{"formula": "titanium tungsten oxide (Ti₃WO₈)", "sg": "Immm, No. 71", "xc": "HSE12", "cell volume per atom [Å^3/atom]": 10.5}